At the r2SCAN level, Ba2Pt6ZnAs [C2/m] shows a quadrupole coupling size (Zn) of 27.1 MHz, a highest NQR line (Zn) of 8.02 MHz, a field gradient Vzz (As) of 4.52 ×10²¹ V/m², a field gradient's asymmetry (As) of 0.72, a quadrupole coupling size (As) of 34.0 MHz and a highest NQR line (As) of 18.4 MHz.
At the r²SCAN+rVV10 level, InCrS3 [Cmc21] shows a quadrupole coupling size (Cr) of 3.32 MHz and a highest NQR line (Cr) of 1.74 MHz.